DFT results

crystal, space group, system, functional, remark, result
Pd3PtNi6, Cm, Cm order with 41% unlike pairs, GGA-PBEsol, -, density of states within about 0.4 eV of the Fermi level 1.475 states/eV per atom; spin polarisation near the Fermi level -56.58 %; largest spin moment on one atom 0.797 μB; energy relative to the Pm order with 54% unlike pairs -11.53 meV/atom
ZnPd2Fe, I4/mmm, "spin spiral, turn angle 90°", r²SCAN, -, density of states within about 0.4 eV of the Fermi level 0.561 states/eV per atom; largest spin moment on one atom 3.377 μB; energy relative to the parallel start 92.01 meV per Fe atom
Y3Cu4Ge4, Immm, +3% uniaxial strain along [001], r²SCAN, "doubtful: the average over energy may be far from the value at the Fermi level itself, and can even change the other way", density of states within about 0.4 eV of the Fermi level 0.208 states/eV per atom
AlAu3Pd3Ni, C2/c, -, GGA-PBEsol, doubtful, density of states within about 0.4 eV of the Fermi level 0.538 states/eV per atom
MoNb2TaS8, Pmm2, uniaxial [100] strain of +1%, r²SCAN+D3(BJ), -, "density of states within about 0.4 eV of the Fermi level 0.539 states/eV per atom; energy relative to the unstrained cell 0.997 meV/atom; uniaxial stress, positive in tension 1.745 GPa"
Al2Cr, Pnma, magnetic moments reversed on every other (010) plane, LDA, -, density of states within about 0.4 eV of the Fermi level 0.688 states/eV per atom; largest spin moment on one atom 2.351 μB
SnTaTeS2Se, Cm, -, rVV10, -, density of states within about 0.4 eV of the Fermi level 0.357 states/eV per atom
VW3Se5Te3, P3m1, -, LDA, -, density of states within about 0.4 eV of the Fermi level 0.467 states/eV per atom; largest spin moment on one atom 0.002 μB
Cu4SiGeTe6, Cm, -1.6% biaxial strain in the (100) plane, r²SCAN+SOC, -, density of states within about 0.4 eV of the Fermi level 0.194 states/eV per atom
Zn17Y2, R-3m, "biaxially strained by +2.4% in the (0001) plane, cell otherwise fixed", r²SCAN, -, "density of states within about 0.4 eV of the Fermi level 0.237 states/eV per atom; energy relative to the unstrained cell 11.65 meV/atom; mean in-plane stress, positive in tension 4.988 GPa"
TaSn4S10, P-3m1, -, r²SCAN+rVV10, -, density of states within about 0.4 eV of the Fermi level 0.152 states/eV per atom
AuNiPd6, P4/mmm, FM, WC, -, density of states within about 0.4 eV of the Fermi level 1.469 states/eV per atom; spin polarisation near the Fermi level -26.60 %; largest spin moment on one atom 0.867 μB
VMg2Sb3, Cmcm, -, GGA-PBEsol, -, density of states within about 0.4 eV of the Fermi level 0.598 states/eV per atom
Bi2HgAgSr2, P3m1, -, GGA-PBEsol, -, density of states within about 0.4 eV of the Fermi level 0.305 states/eV per atom
Ag2BeGeSe4, Ama2, -, r²SCAN-L, -, density of states within about 0.4 eV of the Fermi level 0.395 states/eV per atom
GaCr2BaO8, P-3, FM, TM, -, density of states within about 0.4 eV of the Fermi level 0.432 states/eV per atom; spin polarisation near the Fermi level 92.49 %; largest spin moment on one atom 0.482 μB